Computed values

| formula | symmetry | case | functional | remark | highest zone-center phonon [cm⁻¹] | experimental value |
|---|---|---|---|---|---|---|
| Zr₂PdAl₃ | R3̄m, rhombohedral | +3% [11̄00] uniaxial strain | DFT (r2SCAN) | without LO-TO splitting | 434 | - |
| ZrS3 | P21/m | +2.25% uniaxial strain along [100], other dimensions held | GFN1-xTB (tight binding) | doubtful: it relaxed to a cell whose proportions differ from the given one's by over 8%; without LO-TO splitting | 497 | unstrained ZrS3 (P21/m): highest zone-centre phonon 527 cm⁻¹ (298 K, Ag mode, Raman) |
| chalcopyrite CdSnAs2 | I-42d | -1.5% biaxial strain in the (100) plane | DFT (PBEsol) | without LO-TO splitting | 226 | - |
| Zr₄RuCu | Cmmm, orthorhombic | - | DFT (r2SCAN) | without LO-TO splitting | 230 | - |
| In₂GaP₃ | R3, rhombohedral | - | PET-OMat-S (machine-learned potential) | without LO-TO splitting | 341 | - |
| Mo₃SnS₇Te | P3m1, trigonal | -0.5% [11̄00] uniaxial strain | rVV10 | without LO-TO splitting | 416 | - |
| CaHgBr₂ | R3̄m, rhombohedral | - | DFT-LDA | without LO-TO splitting | 258 | - |
| BaSrIrNiO₆ | F4̄3m, cubic | - | PET-OMat-S (machine-learned potential) | without LO-TO splitting | 726 | - |